Calculated properties

| crystal | symmetry | system | functional | remark | surface energy σ [J/m2] |
|---|---|---|---|---|---|
| CuPtSn2 | Pnnm, no. 58 | (010) slab, 14.1 Å film | LDA | doubtful: it includes the strain energy of another functional's geometry | 1.2 |
| zinc-blende GaN | F-43m | (110) surface, 6.4 Å film | WC | doubtful: it includes the strain energy of another functional's geometry | 2.0 |